At the r2SCAN meta-GGA level, a neutral Au-on-Ge antisite in BaAuGe (space group P63/mmc) (24-atom cell, from the pure elements) (remark: doubtful) shows a defect formation enthalpy ΔH_f of -0.16 eV.

According to r2SCAN meta-GGA, orthorhombic TiNb2Ge6 (space group #21) has an atomic volume of 16.0 Å³ per atom.

At the HSE06 hybrid DFT level, monoclinic YLu7C3N (space group #8) shows an atomic volume of 20.6 Å³ per atom.

According to HSE06 hybrid DFT, the hexagonal LaRuIn (10-10) surface (space group #189) (t_film = 12.9 Å) has an electronic DOS in a window of about ±0.2 eV centered on the Fermi energy of 0.427 states/eV per atom.

At the DFT (PBEsol) level, Ti incorporated on the Sc sublattice (TiSc) in tetragonal ScHf2Pt2 (space group #127) (substituted fraction x = 1/6) shows an electronic DOS in a window of about ±0.4 eV centered on the Fermi energy of 0.945 states/eV per atom.

At the SevenNet-0 (machine-learned potential) level, Hf2IrPd (space group C2/m) (remark: without LO-TO splitting) shows a highest-frequency Γ mode without LO–TO splitting of 160 cm-1.

According to SOGGA, Te substituting for Cl (site 2 of 2) in Cs2ZrI3Cl3 (space group Fmm2) (8.33% Te) has a net μ_spin per cell of 1.001 μ_B and a highest spin moment of any atom of 0.364 μ_B.

According to PET-OMAD-S (machine-learned potential), orthorhombic Ca2YAu3 (space group #65) (remark: without LO-TO splitting) has a highest-frequency Γ mode without LO–TO splitting of 194 cm-1.

At the SevenNet-l3i5+D3(BJ) (machine-learned potential) level, Ga13Si2Al5B5As25 (space group Cm) (middle pair) shows a pair interaction energy (negative = attractive) of -0.017 eV.

According to DD-PBE0, Te incorporated on the S sublattice (TeS) in monoclinic SO3 (space group #14) (substituted fraction x = 1/8) has a calculated widest DOS gap near the Fermi level E_F of 7.216 eV and a calculated energy gap between occupied and unoccupied states of 7.216 eV.

According to DFT (PBEsol), a neutral La-on-Pd antisite defect (LaPd) (site 3 of 4) in tetragonal LaHf2Pd9 (space group #123) (vs. pure elements, 24 atoms/cell) has a defect formation enthalpy ΔH_f of 4.37 eV.

At the r2SCAN+D3(BJ) level, hexagonal ScZn2 (space group #189) shows an electronic DOS in a window of about ±0.4 eV centered on the Fermi energy of 0.470 states/eV per atom.

At the HSE06 hybrid DFT level, Ca incorporated on the Sr sublattice (CaSr) (10-fold site) in tetragonal Sr3AlO4F (space group #140) (substituted fraction x = 1/12) shows a calculated widest DOS gap near the Fermi level E_F of 5.856 eV and a calculated energy gap between occupied and unoccupied states of 5.856 eV.

At the DFT (PBEsol) level, As incorporated on the Sn sublattice (AsSn) (site 3 of 3) in monoclinic AuCu7Sn8 (space group #10) (substituted fraction x = 1/16) shows an electronic DOS in a window of about ±0.4 eV centered on the Fermi energy of 0.337 states/eV per atom.

At the MS-B86bl level, P incorporated on the S sublattice (PS) in orthorhombic AgHgSBr (space group #51) (substituted fraction x = 1/8) (remark: doubtful: it includes the strain energy of another functional's geometry) shows a substitution energy E_sub of 0.92 eV.

At the DFT (PBEsol) level, Mo incorporated on the Cr sublattice (MoCr) (site 2 of 4) in trigonal Ta3Cr8Ga (space group #156) (substituted fraction x = 1/24) shows an electronic DOS in a window of about ±0.4 eV centered on the Fermi energy of 0.823 states/eV per atom.